DFT results

wurtzite MgTe by the relaxation of a second structure type (r2SCAN+rVV10) -> computed functional's gap in the rock-salt form 0.98 eV
wurtzite BP (P63mc) by the relaxation of a second structure type (r2SCAN+rVV10) -> computed functional's gap in the rock-salt form 0.00 eV
wurtzite LiBr (P63mc) by the relaxation of a second structure type (r2SCAN+rVV10) -> computed functional's gap in the rock-salt form 5.92 eV
zinc-blende MnS by the relaxation of a second structure type (r2SCAN+rVV10) -> computed functional's gap in the rock-salt form 1.65 eV